First-principles data

bare Si(111)-(2×2) surface with adatoms, reaction PH3(g) → PH2* + H* (dissociative adsorption; PH2 goes to the Si rest atom and H to the Si adatom) at an adatom and the nearest rest atom (bare Si and bare Si), surface cell area 1.54 nm² by r2SCAN+rVV10 → length of the new P-Si bond in the product 2.27 Å, length of the new H-Si bond in the product 1.50 Å